First-principles data

formula, method, closest Mo(ads)–Si(surf) contact [Å], minimum Mo-Mo bond length between adsorbate and surface [Å], d_max(Mo-C) within the adsorbate [Å], maximum C-C bond length within the adsorbate [Å]
MoCp adsorbed on Mo/Si-terminated tetragonal MoSi2(110), rev-vdW-DF2, 2.37, 2.50, 2.38, 1.43